With r2SCAN, we obtain for intermetallic Mg6Fe23 (space group Fm-3m) a theoretical density of 5.97 g/cm3, an energy above the lowest-energy combination of other phases of 97 meV per atom, an E_coh per atom of 3.96 eV atom⁻¹ and a DOS(E_F) of 0.46 per eV per atom.

With r2SCAN, we obtain for SrCo2GeN (space group Cmcm) a theoretical density of 6.61 g/cm3, an energy above the lowest-energy combination of other phases of 38 meV per atom, an E_coh per atom of 4.39 eV atom⁻¹ and a DOS(E_F) of 0.37 per eV per atom.